{"compound": "InVTe4", "space_group": "P-6m2, hexagonal", "system": "spin-paired calculation", "method": "PBE+D3(BJ)", "total energy referenced to the ferromagnetically initialised calculation [meV per V atom]": 29.35}